Simulation summary

1. wurtzite gallium(III) nitride in No. 186, Si interstitial (Si_i): DD-RSH-CAM (remark: a lower state may be missing; this method missed its lab check) transition level above valence band (+4/+2) 2.06 eV, transition level below conduction band (+4/+2) 1.57 eV, transition level above valence band (+2/0) 3.33 eV, transition level below conduction band (+2/0) 0.30 eV
2. Ir(111)-(2×2) with 0.25 ML of O in fcc sites, F atom (bonded to Ir of the surface) of reacted CF (split into CO (with O from the slab, on Ir) and F (on Ir)), adsorption density 0.98 nm⁻²: r²SCAN+rVV10 (remark: other products may be lower) bond length F-Ir (to the surface) 1.96 Å, height above the adsorbate-free surface's top heavy atom 0.7 Å
3. the gas-phase reaction WF6 + SiH(OSiH3)3 → W(Si(OSiH3)3)F5 + HF, second reactant: a molecular model of a hydride; surface modeled: silica: ωB97M-V//ωB97X-D3(BJ) (remark: not checked against measurements) reaction enthalpy at 298 K 146.8 kJ/mol, Gibbs energy of reaction at 100 °C and 1 bar 152.4 kJ/mol, Gibbs energy of reaction at 200 °C and 1 bar 154.2 kJ/mol, Gibbs energy of reaction at 300 °C and 1 bar 155.8 kJ/mol, Gibbs energy of reaction at 400 °C and 1 bar 157.4 kJ/mol
4. gas-phase dissociative ionization e⁻ + BMe2(OiPr) → BMe2 + OiPr⁺ (rearranged) + 2 e⁻: B2GP-PLYP-D3(BJ)//ωB97X-D3(BJ) (remark: not checked against measurements) thermochemical threshold energy at 0 K 11.48 eV
5. am-InGaZnO4, Zn atom (bonded to 5 O; 2.86 Å from the defect) at interstitial H (charge -1; as a hydroxyl; nearest metals Ga at 2.4 Å, Ga at 2.6 Å, Zn at 2.9 Å, In at 2.9 Å and Zn at 3.0 Å): HSE06 on r²SCAN geometries (remark: such values missed their lab check; a learned potential made the glass; it may ionize in a larger cell; metals trap two of the electrons, and in HSE06 such forms are almost never as stable as charge +1; includes a lasting rearrangement of the glass) quadrupole coupling C_Q of ⁶⁷Zn -18.5 MHz
6. clean (111)-oriented platinum surface, one impact of a neutral 4 eV Xe atom, incident angle 45° (0° = normal), undeflected path 0.70 Å from one Pt and 1.57 Å from a second, both in the top layer, sample at 0 K, depths referenced to the topmost host atom, negative outward: r²SCAN molecular dynamics (remark: one trajectory, not a mean) gain in potential energy (at 167.1 fs) 1.85 eV, gain in potential energy (at 179.1 fs) 1.60 eV, gain in potential energy (at 215.1 fs) 1.10 eV, gain in potential energy (at 251.1 fs) 1.03 eV, gain in potential energy (at 323.1 fs) 0.80 eV, gain in potential energy (at 359.1 fs) 0.57 eV
7. HfCp2Me2 adsorbed on Si(100)-(2×1), with one H on each dimer atom, intact molecule, surface coverage 0.85 nm^-2: HSE06-D3//r²SCAN+rVV10 (remark: not checked against measurements) adsorption energy (negative if bound) -0.68 eV
8. gaseous CH2FO, name: fluoromethoxy radical: ωB97M-V//ωB97X-D3(BJ) adiabatic electron affinity 2.44 eV